Computed values

hybrid DFT (HSE06) run on AlGe3N5 in #12 finished: V/N = 12 A^3/atom
r2SCAN+rVV10 run on GaMoSbSe5 in #160 finished: formation energy per atom = -0.4 eV/atom
r2SCAN+rVV10 run on Pd2HfTaSe6 in #164 finished: total magnetic moment per atom = 0.0 μB per atom
r2SCAN+rVV10 run on Cu3SiTe in #4 finished: formation energy per atom = 0.0 eV/atom
DFT (r2SCAN) run on LaGe3N5 in #19 finished: V/N = 13 A^3/atom
DFT (r2SCAN) run on wurtzite BeS in #186 finished: V/N = 14 A^3/atom
DFT (r2SCAN) run on Ni2RhIn3 (221) in #65, non-spin-polarized finished: γ_surf = 1.3 J m-2
r2SCAN+U run on CrTiO4 in #88 finished: compression modulus = 244 GPa